Calculated properties

crystal & symmetry & theory & volume [Å³/atom] \\
\hline
CuAl$_{3}$ & P4/mmm, no. 123 & DFT (PBE) & 15.1 \\
CuAu-ordered Ga$_{2}$AsP & - & DFT (PBEsol) & 21.8 \\